Calculated properties

When the (100) face of WN (tungsten nitride) (Pm-3m) is calculated with r2SCAN meta-GGA, the γ_surf is 2.21 J m⁻².

We ran DFT (PBEsol) on NpPt3 (P63/mmc) and found that its magnetic moment per atom is 0.75 μ_B/atom.

We ran r2SCAN meta-GGA on AlSi12C12NH (P-3m1) and found that its average volume per atom is 10.4 Å^3/atom.

When Y2FeGaO6 (yttrium iron gallium oxide) (P31m) is calculated with r2SCAN meta-GGA, the magnetic moment per atom is 0.00 μ_B/atom.

We ran r2SCAN meta-GGA on a L21 MnPd2Sb(211) slab and found that its electron work function is 4.43 eV.

We ran r2SCAN meta-GGA on a Cu2Os5Hf6Li2Sb6(100) slab (C2) (another cut) (remark: may be polar) and found that its γ_surf is 1.56 J m⁻².

We ran r2SCAN meta-GGA on the (110) face of Ta35WN18 (tantalum tungsten nitride) (P1) and found that its γ_surf is 2.98 J m⁻².

We ran r2SCAN meta-GGA on Zr4V4Ge3Si (P4mm) and found that its ρ_calc is 6.65 g/cm^3, its ΔE vs. competing phases is 4 meV atom⁻¹, its crystal binding energy relative to isolated atoms is 5.58 eV per atom and its total density of states (TDOS) at E_F is 0.35 per eV per atom.